First-principles data

GLLB-SC run on Be1 Ge2 Hg1 P4 [I-4] finished: hole effective mass (harmonic mean over directions) = 0.224 m₀
GLLB-SC run on ordered Ba0.25Sr0.75ZrO3 [P-42m] (remark: doubtful) finished: hole effective mass (harmonic mean over directions) = 3.713 m₀
r²SCAN run on Ba3 Ge1 Se4 [P4/mmm] finished: hole effective mass (harmonic mean over directions) = 0.349 m₀, optical transition energy (median) = 3.664 eV
LDA run on SiN2 [Pa-3], -1.2% uniaxial strain along [001] (remark: doubtful) finished: hole effective mass (harmonic mean over directions) = 0.718 m₀
r2SCAN+D3(BJ) run on Bi1 Li1 O6 Sc2 [R3], R3 order with 12% unlike pairs (remark: doubtful) finished: hole effective mass (harmonic mean over directions) = 4.497 m₀
GLLB-SC run on Cd1 Pb2 S2 Se1 [Imm2], +2.25% shear strain between [001] and [100] finished: hole effective mass (harmonic mean over directions) = 0.292 m₀
rVV10 run on Cl1 Co1 Se1 [C2/m] (remark: doubtful) finished: hole effective mass (harmonic mean over directions) = 1.831 m₀
GGA-PBEsol run on Au1 Ge4 Rb3 [Pmmn], on the lattice of Cs3AuGe4 (remark: doubtful) finished: hole effective mass (harmonic mean over directions) = 0.351 m₀
r²SCAN run on CS14 [R-3m], +1.5% biaxial strain in the (0001) plane finished: hole effective mass (harmonic mean over directions) = 2.973 m₀
GGA-PBEsol run on Cd5 S6 Se1 Zn2 [R3m], -1% uniaxial strain along [0001] finished: hole effective mass (harmonic mean over directions) = 0.309 m₀, strain-induced change in total energy = 0.679 meV per atom, longitudinal stress in uniaxial tension (+) or compression (−) = -0.800 GPa
GGA-PBEsol run on C4H7I2NTe2 [Cc], +3.6% uniaxial strain along [001] finished: hole effective mass (harmonic mean over directions) = 3.033 m₀
PBEsol+D3 run on S (sulphur) [P-1], at 1.5 GPa finished: hole effective mass (harmonic mean over directions) = 2.245 m₀
r²SCAN run on Cd1 F6 Hf1 [R-3] (remark: doubtful) finished: hole effective mass (harmonic mean over directions) = 1.016 m₀
r²SCAN run on As2 Ca1 O8 Sn1 [C2/m] (remark: doubtful) finished: hole effective mass (harmonic mean over directions) = 2.124 m₀
GGA-PBEsol run on Al1 Au1 Li1 Sc1 [F-43m] finished: hole effective mass (harmonic mean over directions) = 0.426 m₀, Voigt–Reuss–Hill shear modulus = 62.72 GPa, E_VRH = 155.5 GPa, C11 = 147.9 GPa, C12 = 75.27 GPa
r²SCAN run on Hf2 O9 Sn1 Sr3 [P4/mmm], at 1.5 GPa (remark: doubtful: two programs disagree under PBEsol) finished: hole effective mass (harmonic mean over directions) = 1.320 m₀